crystal, symmetry, case, theory, result
VAlO3, Pnma, -, PBEsol, volume 9 Å³/atom
cubic AlLaO₃, "Pm3̄m, cubic", ε_biax = -2.25% in the (001) plane, PET-MAD-S 1.6 (machine-learned potential), "energy relative to the unstrained cell 13.98 meV/atom; mean in-plane stress, positive in tension -9.703 GPa"